First-principles data

| compound | symmetry | case | method | remark | result |
|---|---|---|---|---|---|
| ScAuF6 | R-3 | - | PBEsol | doubtful | average volume per atom 15 Å³/atom |
| MgCuPdAu | Pmmm, no. 47 | - | r²SCAN | - | DOS near EF (about ±0.2 eV) 0.210 states/eV per atom; mean carrier speed at the Fermi energy 8.286 10⁵ m/s; unscreened plasma energy averaged over polarisation directions 5.772 eV; ρ × λ (directional average) 15.76 10⁻¹⁶ Ω m² |
| Ge4AsP3Se4 | P1 | - | HSE06+D3(BJ) | - | alloy formation enthalpy from the C2/m parent compounds GeAsSe and GePSe 3.423 meV/atom |
| Cs3LuBrCl5 | P1, no. 1 | - | PBEsol | doubtful | orientationally averaged effective hole mass (harmonic average) 3.666 m_e |
| fcc metallic silver | - | ε_[111] = -0.8%, uniaxial | AM05 | - | basal-plane ρλ 8.395 10⁻¹⁶ Ω m²; bulk resistivity × MFP, c direction 8.327 10⁻¹⁶ Ω m²; E(ε) − E(0) 0.505 meV/atom; σ (uniaxial, tension positive) -1.207 GPa |
| Cs2ZnSn | Cmcm, no. 63 | - | PBEsol | - | S-wave velocity of the polycrystalline material 1.033 km/s; θD^el 99.46 K |
| alpha-Al4SiC4 | - | ε_[1-100] = +1%, uniaxial | PET-OMat-S+D3(BJ) (machine-learned potential) | - | lowest zone-center optical phonon frequency (negative if imaginary) 80.42 cm⁻¹ |
| Mg2VTaN4 | P2/m, no. 10 | - | MS-PBEl | doubtful: it includes the strain energy of another functional's geometry | E_f -1.0 eV/atom |
| HP1-silicon(IV) sulfide | - | ε_[010] = +1.6%, uniaxial | LDA | - | theoretical Eg^dir 2.825 eV |
| SO2 | Ama2 | - | HSE06 | - | theoretical Eg^dir 6.402 eV |
| La4Sc | R-3m, no. 166 | P = 1.5 GPa | WC | - | DOS near EF (about ±0.2 eV) 1.666 states/eV per atom |
| CdZnHg2STe3 | Amm2, no. 38 | - | r²SCAN | - | mean interatomic distance between zinc and its 4 nearest neighbouring atoms 2.637 angstrom |
| YLuInF7 | Amm2, no. 38 | lattice fixed to that of LuScInF7 | r²SCAN | - | mean nearest-neighbour distance 2.211 angstrom; average Y-site bond length (7 nearest neighbors) 2.174 angstrom |
| MgPt6Ag | Fm-3m, no. 225 | - | SG4 | - | polycrystalline longitudinal sound velocity 4.318 km/s; S-wave velocity of the polycrystalline material 2.084 km/s; θD^el 282.2 K |
| Sr2Ag2SeTeF2 | P4mm, no. 99 | - | AM05 | - | second-order elastic constant C33 69.40 GPa; second-order elastic constant C44 32.80 GPa; Hill-averaged Poisson ratio 0.299; polycrystalline longitudinal sound velocity 3.925 km/s; S-wave velocity of the polycrystalline material 2.103 km/s; θD^el 254.3 K |
| MoPt2Cu | Pmmm, no. 47 | - | PBEsol+DMFT | - | largest local d moment surviving at long times in the paramagnet 0.210 μB; largest instantaneous d-shell moment m_inst 1.798 μB; quasiparticle mass renormalisation 1.108 |
| As2OSeS | P1, no. 1 | biaxially strained by -2.4% in the (010) plane | r²SCAN+D3(BJ) | - | maximum distance from As to its first-shell neighbors 2.516 angstrom; ε⊥ (normal to the (010) plane) 0.884 % |
| MgVGe | P4/nmm, no. 129 | - | PBEsol | - | average volume per atom 16 Å³/atom |
| CuF3 | R-3c | +1.2% biaxial strain in the (10-10) plane | r²SCAN | - | average volume per atom 12 Å³/atom |
| SnPAsO6 | P312, no. 149 | - | SOGGA | - | θD^el 516.9 K |
| Sc2FeRuIn2 | Amm2 | - | PBEsol | - | lowest zone-center optical phonon frequency (negative if imaginary) 109.9 cm⁻¹ |
| Sn3S4Se2 | P3m1, no. 156 | - | LDA | doubtful: it includes the strain energy of another functional's geometry | E_f -0.4 eV/atom |
| Al4AsSb3 | I-42m, no. 121 | - | PET-OMAD-S (machine-learned potential) | - | E_f -0.2 eV/atom |
| Al4BAs5 | R3m, no. 160 | - | DD-r²SCANH | - | theoretical Eg^dir 1.168 eV |